Simulation summary

Formula	Symmetry	Case	Functional	Main component V$_{zz}$ of the nitrogen EFG tensor [10²¹ V/m²]	Field-gradient asymmetry (V$_{xx}$ − V$_{yy}$)/V$_{zz}$ at the N nucleus	Quadrupole coupling constant (QCC) of ¹⁴N [MHz]	¹⁴N NQR frequency ν_+ [MHz]
N$_{27}$Zr$_{26}$	Fm$\bar{3}$m	element: N	r²SCAN	-0.46	0.24	0.226	0.183